{"compound": "pristine (001) facet of m-HfO2", "system": "surface Hf atom (bonded to 5 O, and to O and F of the adsorbate; 1.2 Å below the adsorbate-free surface's top heavy atom) beside reacted hexafluoroacetylacetone (enol) (split into C5HF6O2 (on Hf and O) and H (on O)), 0.95 nm⁻² coverage", "method": "PBEsol ΔSCF on r2SCAN+rVV10 geometries", "remark": "its lab check passed, but had no case like this; the surface is metastable, as it has a lower form; its calibration, in a metal, may not carry over; other products may be lower; less sure for a transition metal in a compound", "Hf 4f7/2 binding energy (referenced to the vacuum level of the adsorbate-free surface, calibrated to one measured line) [eV]": 21.83}